Q: What does rev-vdW-DF2 give for the band of the symmetric C-H stretch of CH3 bonded to three Ru (3 modes per cell) at the reacting site after the step AlMe2* → AlMe* + Me* (earlier: AlMe3 monomer dissociates at its bond to Me) on pristine Ru(0001) (1.0 nm² cell) (remark: one Me had left the Al atom beforehand, which the equation doesn't show; the product may have lower forms)?
A: The avg. bond length (stretching bonds) is 1.126 angstrom.

Task: estimate the rev-vdW-DF2 result for the band of the O-H stretch of OH bonded to Si (one mode per cell) at the reacting site before the step Zn-O-H* + HfCl4 → Zn-O-HfCl3* + HCl (earlier: ZnMe2 binds at O-H and loses Me as CH4, then H2O replaces the grafted group's Me with OH, releasing CH4) on OH-terminated α-cristobalite SiO2(101) with 4.9 single Si-OH groups per nm² (1.6 nm² cell).
Answer: avg. bond length (stretching bonds) 0.975 angstrom

Q: What does r2SCAN+rVV10 give for a single Ru adatom supported on a MoSe2 monolayer sheet?
A: The shortest interatomic distance to Se at the top of the lowest hopping barrier is 2.36 angstrom, the perpendicular height at the transition state for the most favourable hop, referenced to the clean surface's highest atom is 1.61 angstrom, the Bader charge at the saddle point of the lowest-barrier hop is 0.28 e and the absolute value of the Hirshfeld-projected spin moment on the adatom, easiest-hop TS is 1.73 μB.

Task: estimate the DD-PBE0 on HSE06 geometries result for a pair made of a substitutional scandium impurity at the hafnium site and a substitutional tantalum impurity at the hafnium site in ferroelectric orthorhombic HfO2 (charge +1, spin 1/2, about C1 symmetry, nucleus: O with 3 Hf at 2.01 to 2.23 Å, 2.57 Å from the atom with the most spin) (remark: the electron may be partly the host's own).
Answer: isotropic part of the ¹⁷O hyperfine tensor -13.0 MHz, ¹⁷O dipolar hyperfine coupling T (A∥ = a_iso + 2T) -15.5 MHz, electric quadrupole interaction constant eQV_zz/h of O-17 2.02 MHz and spin density integrated over the atom's Voronoi cell 0.090 electrons

Q: What does PBEsol on HSE06 geometries give for a pair made of a substitutional carbon impurity at the oxygen site and a substitutional titanium impurity at the gallium site in beta-Ga2O3 (space group C2/m, monoclinic) (charge 0, spin 1/2, on the Ga site with 6 O at a mean 2.00 Å and the O site with 3 Ga at a mean 1.87 Å, about Cs symmetry, nucleus: Ga with 3 O at 1.86 to 1.89 Å and 1 C at 1.89 Å, 1.89 Å from the atom with the most spin, mean of 2 alike) (remark: this charge is never the stable one; the isotropic part lacks core polarization)?
A: The isotropic hyperfine parameter a(⁶⁹Ga) is -110 MHz and the ⁶⁹Ga anisotropic hyperfine parameter b (A∥ = a + 2b) is 3.69 MHz.

Task: estimate the binary-encounter-Bethe (BEB) theory on G0W0 levels//ωB97X-D3(BJ) result for gaseous As(NH2)(NHtBu)2 (name: aminobis(tert-butylamino)arsine) (remark: not checked against measurements).
Answer: electron ionization (EI) cross-section peak energy 72 eV

Q: What does B3LYP-D4/C-PCM give for the second transition state in the aqueous cleavage of the Ge-Ge bond of Ge(GeH3)(OH)2-GeH3 (a cluster model of germanium) by HF2⁻ (3 further explicit waters, etchant at 1 mol/L, associative path; at this point: Ge-Ge breaks)?
A: The Ge–Ge(leaving group) distance is 3.573 angstrom and the magnitude of the imaginary wavenumber is 70 1/cm.

Q: What does HSE06 give for a pair made of a substitutional calcium impurity at the gallium site and a substitutional calcium impurity at the gallium site in wurtzite GaN (space group P63mc, hexagonal) (in its lowest form at each charge) (remark: not checked against measurements)?
A: The V_rel (q = -1, EF = VBM) is 22.3 Å3, the relaxation volume at charge -1, Fermi level at the bottom of the conduction band is 16.2 Å3, the dE_f/dε_∥ ((001) biaxial strain, tension positive, charge state -1, EF = E_VBM) is -504 meV/%, the rate of change of the formation energy with uniaxial-stress tensile strain along [100], q = -1, Fermi energy at the valence band edge, lowest value over orientations is -174 meV/% and the maximum strain derivative of the defect formation energy over orientations, uniaxial tension along [100], charge state -1, Fermi level at the VBM is -170 meV/%.

Q: What does HSE06 ΔSCF on r2SCAN geometries give for the nearest metal to an H on metal at an O vacancy holding two H (charge +2) in amorphous indium-gallium oxide (2:1 In:Ga) (remark: not checked against measurements; a learned potential made the glass; without the cell's charged background, about 0.2 eV higher per unit of positive charge; some sites include a lasting rearrangement of the glass)?
A: The site-averaged Ga 2p CLS (5 Ga sites, site BE minus mean Ga BE in the defect-free film) is 0.32 eV, the lowest Ga 2p chemical shift from the mean gallium binding energy in the defect-free film (5 sites where the atom is gallium) is 0.01 eV and the Ga 2p chemical shift with respect to the average Ga 2p binding energy in the defect-free film, highest of 5 sites where that atom is gallium is 0.64 eV.

Task: estimate the HISS result for Cu_Ga with added H near the a-Al2O3/a-InGaZnO4 interface (1.9 Å into the amorphous InGaZnO4 from interface 1) (remark: one site in one model; a metastable level in HSE06; includes a wider rearrangement of the stack; its depth differs with its charge; not checked against measurements).
Answer: defect level (+2/+1) above EV of a-InGaZnO4 1.71 eV

Q: What does LAK on r2SCAN geometries give for an O atom (neighbours Ga at 1.96 Å (which has 5 O), In at 2.08 Å (5 O), In at 2.14 Å (4 O); 3.33 Å from the defect) at an O vacancy holding one H (charge 0; as H on metal; the missing O was bonded to 2 In and 1 Ga; nearest metals Ga at 2.0 Å, In at 2.3 Å, In at 2.9 Å, Ga at 3.0 Å and In at 3.5 Å) in low-density a-InGaZnO4 (ρ = 5.24 g/cm³) (remark: a learned potential made the glass; it may ionize in a larger cell; this form is never the stable one in HSE06)?
A: The site-projected s spin magnetisation (PAW sphere) is 0.006 electrons and the np↑ − np↓ within the atomic PAW sphere is 0.058 electrons.

Task: estimate the HSE06 result for a pair made of a substitutional nitrogen impurity at the oxygen site and a substitutional scandium impurity at the hafnium site in ordered Hf0.5Zr0.5O2 (space group Pc, monoclinic) (an ordered alloy, in its lowest form at each charge) (remark: the supercell may bias an open shell's anisotropy; not checked against measurements).
Answer: dE_f/dε_∥ ((001) biaxial strain, tension positive, charge state +1, EF = E_VBM) -31 meV/% and slope of defect formation energy vs. tensile strain, uniaxial stress along [100], charge +1, Fermi level at the valence band edge 22 meV/%

Task: estimate the LAK with a full core hole on r2SCAN geometries result for an O atom (neighbours Ga at 1.87 Å (which has 4 O), Zn at 1.89 Å (4 O), In at 2.24 Å (5 O), In at 2.55 Å (5 O)) in amorphous In-Ga-Zn oxide (In:Ga:Zn = 10:1:1) (defect-free, quenched sample 7, 1 eV broadening, energy scale calibrated to ZnO's measured peak) (remark: not checked against measurements; a learned potential made the glass).
Answer: O K-edge XANES peak height (absolute cross section, peak 1 of 3) 1.13 Mb, maximum cross-section σ_max of O K-edge absorption peak 2 of 3 0.78 Mb and O K-edge XAS peak height (absolute cross section, 3rd of 3 peaks) 0.42 Mb

Q: What does HSE06 on r2SCAN geometries give for Zn interstitial at the vacancy-type Frank partial in cubic Si (space group Fd-3m, cubic) (Burgers vector 1/3⟨111⟩, line along ⟨110⟩, fault plane (111), core structure: 5/7 ring, with every atom fourfold, one defect per 15.4 Å of line) (remark: not checked against measurements)?
A: The most stable charge state at the dislocation core with the Fermi level at mid-gap is 0.00 e, the equilibrium charge state q in the bulk for EF = E_VBM + Eg/2 is 1 e, the Fermi level above the bulk VBM at which the defect at the core changes between charge states +1 and 0 is 0.33 eV, the (+2/+1) transition level above the bulk valence band maximum for the defect in bulk material is 0.34 eV and the (+1/0) transition level above the bulk valence band maximum for the defect in bulk material is 0.74 eV.

Q: What does r2SCAN with half a core hole give for an O atom (of a hydroxyl; neighbours In at 2.22 Å (which has 6 O), In at 2.25 Å (6 O), In at 2.27 Å (6 O); H at 0.985 Å; 0.98 Å from the defect) at interstitial H (charge +1; as a hydroxyl; nearest metals In at 2.4 Å, In at 2.7 Å, In at 2.8 Å, In at 2.9 Å and In at 3.7 Å) in amorphous In2O3 (remark: such values missed their lab check; a learned potential made the glass)?
A: The shift in the O K-edge absorption threshold with respect to the same atom without the defect is 2.30 eV and the O K-edge NEXAFS centroid shift referenced to the same atom without the defect is 1.37 eV.

Q: What does ωB97M-V//r2SCAN+rVV10 give for the reaction Al(OH)2* + F* + H2O(g) → Al(OH)3* + HF(g) at a top Al atom (originally bonded to 5 F) on α-AlF3(01-12) at its fivefold-coordinated site (1.92 nm² cell) (remark: not checked against measurements)?
A: The reaction energy of the ligand uptake step is 0.43 eV.

Q: What does DD-PBE0 on r2SCAN geometries give for interstitial Ti in amorphous LaAlO3 (mean over cells' lowest sites) (remark: not checked against measurements; a learned potential made the glass)?
A: The (+3/+4) charge transition level above the VBM is 3.52 eV and the (+2/+3) charge transition level above the VBM is 4.80 eV.

Task: estimate the r2SCAN result for interstitial In in amorphous CaMgSi2O6 (charge +1, mean over cells) (remark: not checked against measurements; a learned potential made the glass; a lower path may be missing).
Answer: activation barrier for moving 10 Å from the ground-state site 2.35 eV

Q: What does transition-state theory on rev-vdW-DF2//r2SCAN+rVV10 give for the reaction Me* + H* → CH4 (ligand's removal by adsorbed hydrogen; following CH4 → Me* + H*) on pristine Co(0001) surface (0.84 nm² cell) (remark: not checked against measurements; a higher saddle may lie on the way)?
A: The log10(k/s⁻¹) at 100 °C is -0.7, the log10(k/s⁻¹) at 200 °C is 2.4, the log10(k/s⁻¹) at 300 °C is 4.5 and the log10(k/s⁻¹) at 400 °C is 5.9.

Task: estimate the LAK ΔSCF on r2SCAN geometries result for a Zn atom (neighbours O at 1.89, 1.94, 1.97 and 2.05 Å; nearest metal Zn at 2.73 Å; 2.72 Å from the defect) at interstitial H (charge +1; as a hydroxyl; nearest metals Ga at 2.4 Å, In at 2.5 Å, Zn at 2.6 Å, Zn at 2.7 Å and In at 3.2 Å) in a-InGaZnO (In:Ga:Zn = 2:1:3) (remark: not checked against measurements; a learned potential made the glass; includes a lasting rearrangement of the glass; without the cell's charged background, about 0.2 eV higher per unit of positive charge).
Answer: Zn 2p core-level shift (CLS) from the mean Zn binding energy in the pristine film 0.13 eV

Q: What does PBEsol give for diffusion of the pair of substitutional W and a vacancy on Al sites in bulk CsCl-type RhAl (remark: not checked against measurements; not relaxed in its magnetic state)?
A: The activation barrier for migration is 3.69 eV.

Q: What does RPBE give for an N dangling bond (backed by two Si and one Ga) near the interface of Si3N4 on the polar faces of Al0.25Ga0.75N (1.4 Å into the amorphous Si3N4 from interface 1, the metal face, (0001), of Al0.25Ga0.75N against Si3N4, total charge 0, reaction: N-H → bare N + H on a nearby anion) (remark: one path at one site in one model; not checked against measurements)?
A: The energy of the final state relative to the initial state is 0.96 eV.

Task: estimate the HSE06 (relaxed in HSE06) result for amorphous indium tin oxide (In:Sn = 1:1 in atomic ratio) with interstitial hydrogen (mean over sites) (remark: a learned potential made the glass; not checked against measurements).
Answer: lowest single-hop oxygen-to-oxygen proton migration barrier, charge +1 0.81 eV

Task: estimate the HSE06 ΔSCF on r2SCAN geometries result for an In atom (neighbours O at 2.11, 2.14, 2.20, 2.23 and 2.37 Å; H at 1.92 Å; nearest metal Zn at 2.96 Å; 1.92 Å from the defect) at an O vacancy holding one H (charge -1; as H on metal; the missing O was bonded to 3 In and 1 Ga; nearest metals Ga at 1.8 Å, In at 2.2 Å, In at 2.4 Å, In at 2.5 Å and Ga at 3.4 Å) in a-InGaZnO (In:Ga:Zn = 2:1:2) (remark: not checked against measurements; a learned potential made the glass; it may ionize in a larger cell; metals trap two of the electrons, and in HSE06 such forms are almost never as stable as charge +1; without the cell's charged background, about 0.2 eV higher per unit of positive charge).
Answer: In 3d core-level shift (CLS) from the mean In binding energy in the pristine film -0.41 eV